[DFT-LDA] NaCdTeI (R3m): electron effective mass = 0.34 electron masses
[hybrid DFT (HSE06)] Cu2In2S3O (Cm): formation energy = -0.62 eV per atom
[hybrid DFT (HSE06)] RbYIn2F6 (R3), at 6 GPa: calculated smallest direct gap = 4.029 eV
[PBEsol+U] Ruddlesden-Popper Sr3Fe2O6 (I4/mmm) (remark: not the ground state): magnetic moment = 0.91 μB per atom